Computed values

| compound | space group | system | theory | remark | result | experiment |
|---|---|---|---|---|---|---|
| Mo1 V6 | R3̄, rhombohedral | +3% (0001) biaxial strain, out-of-plane dimension fixed | r2SCAN | - | lowest q = 0 optical phonon frequency ν_opt (minus sign if imaginary) 138.4 cm^-1 | - |
| Ga8TeSe7 | P3m1 | - | r²SCAN+D3(BJ) | - | CBM effective mass 0.15 mₑ | - |
| Al3 Ca1 Fe2 | P4/mmm, tetragonal | applied [110]–[001] shear of +1.12% | PBEsol | doubtful: it relaxed to a cell whose proportions differ from the given one's by over 8% | lowest q = 0 optical phonon frequency ν_opt (minus sign if imaginary) 139.9 cm^-1 | - |
| Bi2 Ce1 Li3 | P3̄m1, trigonal | - | PBEsol | - | maximum local spin moment 0.949 μB | - |
| Se | P21 | - | LDA | - | lowest q = 0 optical phonon frequency ν_opt (minus sign if imaginary) 54.97 cm^-1 | - |
| ordered AlSiAs₀.₇₅P₀.₂₅ | Cm, monoclinic | - | rev-vdW-DF2 | doubtful: it includes the strain energy of another functional's geometry | ΔE_mix vs. P3m1 AlSiP and P3m1 AlSiAs 1.325 meV per atom | - |
| Au1 La1 Pb1 | P6₃mc, hexagonal | - | PBEsol | - | mean atomic volume 26 Å^3/atom | - |
| B19 VPt | - | uniaxially strained by +1.5% along [001] | r2SCAN | - | DOS near E_F (about ±0.2 eV) 0.986 states/eV per atom; mean magnitude of the group velocity on the Fermi surface 3.240 10⁵ m/s; elastic strain energy 3.129 meV per atom; σ_uniaxial (tensile > 0) 4.762 GPa | - |
| O3 Ti1 | R3̄m, rhombohedral | - | r²SCAN+SOC | - | theoretical energy band gap 0.0 eV | - |
| As2 Be1 Cs4 | R3̄m, rhombohedral | in the unit cell of Cs₄BeP₂ | r2SCAN | - | theoretical energy band gap 1.4 eV | - |
| tetragonal PbTiO3 | P4mm | -2.4% uniaxial strain along [100] | DSH | - | theoretical energy band gap 3.7 eV | - |
| chalcostibite CuSbS₂ | - | -2.4% strain along [010], no Poisson relaxation | RS-DDH | - | theoretical minimum vertical band gap 1.667 eV | unstrained CuSbS2 (Pnma): smallest direct gap 1.6 eV (300 K, optical absorption) |